Computed values

Zn4TeS3 (space group R3m), (11-20) surface by r2SCAN => E_vac − E_VBM 5.40 eV
LuGeO3Cl(0 0 1) surface (space group C2/m) by r2SCAN => E_vac − E_VBM 7.92 eV